Computed values

| Crystal | Case | Method | Remark | Height of the crossing point above the initial-state minimum in the configuration coordinate diagram, hole capture at q = +3 [eV] | Activation barrier for capture of a hole at charge +3, Marcus model [eV] |
|---|---|---|---|---|---|
| m-HfO2 | interstitial C (C_{i}), spin-polarized, total moment 0 μB at charge state +4 and 1 μB at charge state +3, not the lowest-energy structure but a metastable one at charge state +4 | HISS | one charge is never the lowest (negative U); the host also self-traps holes; such barriers missed their lab check, and real ones can be far lower | 0.05 | 0.05 |